Task: estimate the optB88-vdW on rev-vdW-DF2 geometries result for an ordered monolayer of the sulfonic acid C18H38O3S (R-SO3H → RSO3* + H*, R = octadecyl, H* on a surface anion) on bare hexagonal La2O3(0001) (2.99 molecules per nm², 2 per cell) (remark: not checked against measurements; includes a rearrangement of the surface).
Answer: ΔE_rxn per molecule (vs uncoated surface + gas, negative if favourable) -4.77 eV

Task: estimate the BEEF-vdW on rev-vdW-DF2 geometries result for an ordered monolayer of the amine C6H7N (R-NH2 → RNH2*, R = phenyl) on unmodified RuO2 (110) surface (grafting density 5.1 molecules/nm², 2 per simulation cell) (remark: not checked against measurements; r2SCAN+rVV10's magnetism here may be an artefact; without spin, though the layer may be magnetic).
Answer: ΔE_rxn per molecule (vs uncoated surface + gas, negative if favourable) -0.81 eV